MACE-MPA-0 (machine-learned potential) predicts that Sr2NbTiO6 in P4/mmm, tetragonal has an incompressibility of 173 GPa. SevenNet-l3i5 (machine-learned potential) predicts that CdGa2O4 in Cc, monoclinic has an incompressibility of 65 GPa. Stillinger-Weber (force field) predicts that HgZn7S6Te2 in P3m1 has an incompressibility of 101 GPa. SevenNet-l3i5 (machine-learned potential) predicts that GaLu3O6 in R3, rhombohedral has an incompressibility of 156 GPa.